- PbSn2Se3 [P-3m1], (11-20) surface, 4.2 Å film: r²SCAN calculated minimum direct band gap 1.636 eV
- NbVO5 [Cm]: PBE0+D3(BJ)-ATM calculated minimum direct band gap 4.324 eV
- LiSbTe₂ [R-3m, No. 166]: HSE calculated minimum direct band gap 1.063 eV
- ordered Sn₀.₅Ge₀.₅N [Ima2, No. 46], (010) face, 3.9 Å film: HSE calculated minimum direct band gap 2.078 eV